Calculated properties

In6GaSb7 [C2/m], Hg substituting for In (site 1 of 3), 1 in 18
functional: DFT-PBEsol
density of states within about 0.4 eV of the Fermi energy: 0.571 states/eV per atom

HfZr₃Se₆Te₂ [P3m1], Bi substituting for Se (site 2 of 6), 1 out of 18
functional: HSE06+D3(BJ)
density of states within about 0.4 eV of the Fermi energy: 0.157 states/eV per atom

Pt5Ag [P4/mmm]
functional: DFT (LDA)
remark: doubtful: it includes the strain energy of another functional's geometry
formation energy: 0.02 eV atom⁻¹

SrAgO₂ [C2/m], (110) surface plane, 14.3 Å thick film
functional: MACE-MPA-0 (machine-learned potential)
E_surf: 0.96 J m⁻²

Hf2ZrPd4As4 [I-42m]
functional: MACE-MPA-0+D3(BJ) (machine-learned potential)
average volume per atom: 17.9 Å^3/atom

WPd₅Cu₄ [P4/mmm], neutral W-on-Cu antisite defect (site 1 of 2), 40-atom supercell
functional: BEEF-vdW
density of states within about 0.4 eV of the Fermi energy: 0.619 states/eV per atom

Cr₂Hf₂C₃ [C2/m]
functional: DFT-r2SCAN
remark: without LO-TO splitting
highest optical phonon frequency at Γ: 740 cm-1

Ta₃Nb₄ [I4/mmm]
functional: SevenNet-l3i5 (machine-learned potential)
polycrystalline shear modulus in the Voigt-Reuss-Hill approximation: 10.99 GPa
VRH Young's modulus: 32.34 GPa
elastic constant C11: 233.5 GPa
elastic constant C12: 162.1 GPa
elastic constant C13: 162.0 GPa
elastic constant C33: 233.3 GPa

Sr₂Zn₆Ga₃, (10-10) surface slab, around 13 Å in thickness, indices relative to the ordered structure's axes
functional: DFT-HSE06
calculated band-gap energy: 0.00 eV

NbPdZn₂ [P4/mmm], (110) surface plane, 6.1 Å thick film
functional: rMS-RPBEl
calculated band-gap energy: 0.00 eV

VP₄ [C2/c], (001) surface plane, 8.1 Å thick film
functional: r2SCAN+rVV10
calculated band-gap energy: 0.00 eV

Mg₃YCu₈ [Cm], Mn substituting for Cu (site 1 of 4), 1 out of 24
functional: PET-OMat-S (machine-learned potential)
substitution energy E_sub: 0.76 eV

Ti₂VO₆ [Pnnm], (100) surface plane, 9.3 Å thick film
functional: DFT-HSE06
E_surf: 0.97 J m⁻²

CsMnBr3 [P63/mmc], (10-10) surface, 13.1 Å film
functional: DFT-PBEsol
remark: not the ground state
E_surf: 0.09 J m⁻²

TiSi [Cmmm]
functional: WC
density of states within about 0.4 eV of the Fermi energy: 0.611 states/eV per atom

SnGe₂Si₇ [Imm2], neutral Si-on-Ge antisite defect (next to 2 Si and 2 Sn), 50-atom supercell
functional: DFT-r2SCAN
average outward displacement of the defect's nearest neighbors: -0.033 Å
maximum host-atom displacement: 0.035 Å